Simulation summary

Crystal, Space group, Case, Method, Remark, Result
orthorhombic BaCaAu, "Pbca, no. 61", -, DFT (r2SCAN), -, principal EFG component Vzz at the Au site 7.78 ×10²¹ V/m²; EFG asymmetry parameter η at the Au site 0.84; modulus of the gold nuclear quadrupole coupling e²Qq/h 103 MHz; highest Au NQR frequency 57.1 MHz
orthorhombic BiCuPdSe3, "P2_12_12_1, no. 19", "F substitutional on Se (FSe), site 4a at 0.23 0.13 0.91", hybrid DFT (HSE06), -, (+/−) charge transition level above the VBM 0.69 eV; (+/−) charge transition level below the CBM 0.31 eV
hexagonal Ti7Bi2, "P-62m, no. 189", -, DFT (r2SCAN), -, Curie–Weiss θ -52 K
film of hexagonal TaS2(0001) on tetragonal Bi2OS2(001), -, -, r²SCAN+rVV10 with HSE06 band edges, this method failed a lab check: a barrier's change between two metals on one substrate, electron barrier height 0.64 eV; hole barrier height 0.03 eV